Computed values

otherwise H-covered Si(001)-2×1, band of the twist of GeH2 bonded to two Si (mixed with the wag of GeH2 bonded to two Si; one mode per cell) at the reacting site before the step Cl* + H* → HCl(g) (with both atoms from the first of two neighbouring top atoms that aren't dimerised (SiH-Cl and GeH-H); each site atom also has an outer H), 2.4 nm² cell
functional: PBEsol
remark: not checked against measurements
infrared band strength per cell for out-of-plane polarisation: 0.0 km/mol

hydroxylated α-cristobalite SiO2(101) (single silanols, 4.9 OH/nm²), band of the O-H stretch of OH bonded to Si (2 modes per cell) at the reacting site before the step O-H* + Mo(NtBu)2(NMe2)2 → O-Mo(NtBu)2(NMe2)* + HNMe2, 1.6 nm² cell
functional: PBEsol
remark: not checked against measurements
infrared band strength per cell for out-of-plane polarisation: 2.6 km/mol